First-principles data

Crystal & Space group & System & Method & Mean density of states in a window of roughly ±0.2 eV centred on E$_F$ [states/eV per atom] & Spin polarisation of the electronic states near the Fermi level [%] & Maximum spin magnetic moment on a single atom [μB] \\
\hline
Ru3Cu4Co & Amm2 & on the lattice of Ru3Rh4Co & DFT (LDA) & 1.391 & -1.02 & 1.387 \\